1. Nb₂Co₁₂P₇ (space group P6̄, No. 174): GGA-PBE mean atomic volume 11.4 Å3/atom
2. ZrTiS₂Se₂ (space group P3m1, No. 156), ε_biax = -1.5% in the (0001) plane: PBE+D3(BJ) mean atomic volume 20.7 Å3/atom